{"formula": "Na2SiSe3", "sg": "Cmc21", "case": "-0.5% biaxial strain in the (001) plane", "xc": "TASK", "calculated min. direct gap [eV]": 3.791}
{"formula": "RhRu", "sg": "P-3m1", "case": "+1% axial strain in the [11-20] direction", "xc": "r2SCAN", "mean transverse normal strain [%]": -0.255}
{"formula": "U3Si", "sg": "I4/mmm", "case": "started as Fmmm", "xc": "PBEsol", "c33 [GPa]": 278.8, "c44 [GPa]": 119.2, "Poisson's ratio νH in the Hill approximation": 0.235, "longitudinal sound velocity vl (polycrystalline) [km s⁻¹]": 4.232, "isotropic aggregate VS [km s⁻¹]": 2.491, "elastic Debye temperature θD [K]": 311.5}
{"formula": "SnZnGeO5", "sg": "C2/c", "xc": "HSE06", "calculated energy gap [eV]": 3.8}
{"formula": "NbCu2", "sg": "I4/mmm", "case": "on the lattice of MoCu2", "xc": "LDA", "D(E) averaged from about 0.2 eV below to about 0.2 eV above EF [states/eV per atom]": 0.611, "avg. Fermi velocity vF [10⁵ m/s]": 6.115}
{"formula": "double perovskite tricalcium tungstate", "case": "(100) biaxial strain, ε = +1%", "xc": "optB88-vdW", "calculated min. direct gap [eV]": 3.431}
{"formula": "Zn3Hg4Te7", "sg": "R3m", "case": "R3m-ordered, unlike-pair fraction 29%", "xc": "Stillinger-Weber (force field)", "mean atomic volume [A^3/atom]": 31}
{"formula": "BiSbTe3", "case": "sheet, uniaxial strain εxx = +4%, x ∥ shortest lattice vector", "xc": "MS2", "VBM depth below vacuum [eV]": 5.2}